Computed values

Calculations on In5Ga2As3Bi4 (R3m) with PET-MAD-S 1.6 (machine-learned potential) yield a GH of 21.21 GPa, a VRH Young's modulus of 54.68 GPa, a C11 of 73.00 GPa, a C12 of 28.73 GPa, a C13 of 25.77 GPa and a C33 of 82.12 GPa.
Calculations on intermetallic TiV₂Mo (F4̄3m, cubic) with PET-OMat-S (machine-learned potential) yield a GH of 15.93 GPa, a VRH Young's modulus of 46.27 GPa, a C11 of 224.8 GPa, a C12 of 127.9 GPa, a C44 of 5.83 GPa and a ν (Hill average) of 0.452.
Calculations on ScRhZnAu (Pmmm) with PET-MAD-S 1.6 (machine-learned potential) yield a GH of 47.88 GPa, a VRH Young's modulus of 128.7 GPa, a ν (Hill average) of 0.344, a longitudinal sound speed in the polycrystalline material of 4.331 km s⁻¹, a S-wave velocity of the polycrystalline material of 2.113 km s⁻¹ and an elastic Debye temperature θD of 281.2 K.
Calculations on Cs3LaSc2S6 (Cm) with PET-MAD-S 1.6+D3(BJ) (machine-learned potential) yield a GH of 26.73 GPa, a VRH Young's modulus of 67.37 GPa, a highest zone-center phonon frequency of the computed cell of 299.2 cm⁻¹, a CsScS₂–CsLaS₂ mixing energy (R3m endmembers as reference) of 22.07 meV/atom, a ν (Hill average) of 0.260 and a longitudinal sound speed in the polycrystalline material of 4.483 km s⁻¹.
With MACE-MPA-0 (machine-learned potential), we obtain for AgCaAsO₄ (I4̄, tetragonal) a GH of 13.19 GPa, a VRH Young's modulus of 35.66 GPa, a C11 of 53.88 GPa, a C12 of 34.91 GPa, a C13 of 28.43 GPa and a C33 of 69.77 GPa.
With MACE-MPA-0+D3(BJ) (machine-learned potential), we obtain for Zn₆SeTe₅ (R3, rhombohedral) a GH of 20.27 GPa, a VRH Young's modulus of 53.85 GPa, a C11 of 80.51 GPa, a C12 of 42.74 GPa, a C13 of 30.68 GPa and a C33 of 101.8 GPa.
With PBEsol, we obtain for ordered Ga₀.₅Al₀.₂₅In₀.₂₅As₀.₇₅Sb₀.₂₅ (Cm, monoclinic) a GH of 34.09 GPa, a VRH Young's modulus of 86.25 GPa, a highest zone-center phonon frequency of the computed cell of 351.6 cm⁻¹, a Ga₂Al₂As₃Sb–Ga₂In₂As₃Sb mixing energy (Fmm2 endmembers as reference) of -0.808 meV/atom, a ν (Hill average) of 0.265 and an empirically predicted hardness HV of 5.147 GPa.
Calculations on HfW₂Si₆ (hafnium tungsten silicide) (C222, orthorhombic) with PET-OMat-S (machine-learned potential) yield a GH of 120.3 GPa, a VRH Young's modulus of 296.6 GPa, a ν (Hill average) of 0.233, a longitudinal sound speed in the polycrystalline material of 6.137 km s⁻¹, a S-wave velocity of the polycrystalline material of 3.620 km s⁻¹ and an elastic Debye temperature θD of 491.2 K.
With rVV10, we obtain for Tl₃Ga₃S₃Te₂Se (P31m, trigonal) a GH of 11.41 GPa, a VRH Young's modulus of 29.95 GPa, a C11 of 51.93 GPa, a C12 of 16.36 GPa and a C13 of 19.35 GPa.
Calculations on Ga₂AlNP₂ (I4̄m2, tetragonal) with PET-OMAD-S+D3(BJ) (machine-learned potential) yield a GH of 50.93 GPa, a VRH Young's modulus of 132.2 GPa, a C11 of 187.6 GPa, a C12 of 50.09 GPa, a C13 of 89.22 GPa and a C33 of 149.7 GPa.
With PET-MAD-S 1.6 (machine-learned potential), we obtain for ordered In₀.₅GaAl₀.₅NSb (Pm, monoclinic) a GH of 25.39 GPa, a VRH Young's modulus of 67.72 GPa, a ν (Hill average) of 0.334, a longitudinal sound speed in the polycrystalline material of 4.188 km s⁻¹, a S-wave velocity of the polycrystalline material of 2.093 km s⁻¹ and an elastic Debye temperature θD of 258.4 K.
Calculations on ordered PbSe₀.₈Te₀.₂ (R3̄m, rhombohedral) with PET-MAD-S 1.6 (machine-learned potential) yield a GH of 21.87 GPa, a VRH Young's modulus of 56.50 GPa, a C11 of 72.95 GPa, a C12 of 25.57 GPa, a C13 of 37.14 GPa and a C33 of 61.78 GPa.